surface reaction RuCl₂(CO)₃_ads → RuCl(CO)₃_ads + Cl_ads on Ru(0001) with 23.6 × 10¹⁴ cm⁻² of preadsorbed B, surface cell area 1.02 nm² by rev-vdW-DF2 (remark: the layer has a lower arrangement that the search missed; the saddle has no imaginary mode on a rigid slab; the search may have missed a lower arrangement of the layer; further bonds break past the saddle) => TS Ru···Cl distance (bond cleavage) 3.31 angstrom, total net Bader charge of the adsorbed species in the TS geometry -0.63 e, ΔZPE‡ (forward) -0.03 eV
4H-SiC(0001), with one H on each top Si atom, recoil ejection of C from the surface, kick along the outward normal to the C atom, which has 4 C-Si bonds to the surface and lies 2.10 Å below the highest atom, 0.98 nm² cell at 0 K, one trajectory after a recoil of 19.71 eV by r²SCAN molecular dynamics => outward normal displacement of C at t = 33.01 fs 3.52 angstrom, outward normal displacement of C at t = 43.8 fs 4.04 angstrom, outward normal displacement of C at t = 55.57 fs 4.53 angstrom, outward normal displacement of C at t = 69.99 fs 5.02 angstrom
h-boron nitride, carbon-for-nitrogen substitution adjacent to a carbon-for-boron substitution, at the measured lattice, charge +1, spin 1/2, about C2v symmetry, nucleus: C with 1 C at 1.43 Å and 2 B at 1.54 Å, part of the defect and with the most spin by DFT-HSE06 => ¹³C hyperfine A-tensor eigenvalue closest to zero -9.91 MHz, principal ¹³C hyperfine coupling constant of intermediate magnitude -10.1 MHz, ¹³C hyperfine tensor eigenvalue with the largest absolute value 142 MHz, core-polarization correction to the ¹³C Fermi-contact hyperfine coupling -57.6 MHz
α-cristobalite SiO₂(101) with a single-silanol density of 4.9 nm⁻², gain peak (mostly the symmetric C-H stretch of CH2 bonded to two C; the lower in wavenumber of 2 such) in the infrared difference spectrum (after less before, reacting groups only, field normal to the surface, 20 cm-1 line width) of the step O-H* + Ir(EtCp)(cod) → O-Ir(cod)* + EtCpH (cod = 1,5-cyclooctadiene), cell area 1.6 nm² by r²SCAN+rVV10 (remark: not checked against measurements; the product may have lower forms) => per-cell gain in infrared absorption intensity, given as that of one equally tall line 24 km/mol